Computed values

Crystal  Theory  Remark  log10 k<sub>des</sub>(200 °C) in s⁻¹  log10 k<sub>des</sub>(300 °C) in s⁻¹  log10 k<sub>des</sub>(400 °C) in s⁻¹
CH<sub>3</sub>NH<sub>2</sub>* on Al/Rh-terminated RhAl(110)  detailed balance with unit sticking on r2SCAN+rVV10//rev-vdW-DF2  the same calculation in rev-vdW-DF2 missed its lab check on binding energies  5.1  7.0  8.4
CH<sub>3</sub>NH<sub>2</sub>/MoSi<sub>2</sub>(10-11) (hexagonal phase, Si termination)  detailed balance with unit sticking on optB88-vdW//rev-vdW-DF2  the same calculation in rev-vdW-DF2 missed its lab check on binding energies  4.6  6.7  8.2
Ir(211) with adsorbed CH<sub>2</sub>CHCCH  detailed balance with unit sticking on rev-vdW-DF2  this method missed its lab check on binding energies  -25.1  -17.3  -11.8
MoOCl2 adsorbed on Mo(110)  detailed balance with unit sticking on RPBE//rev-vdW-DF2  the same calculation in rev-vdW-DF2 missed its lab check on binding energies; some starts fell apart, so it may be short-lived  -16.0  -10.0  -5.8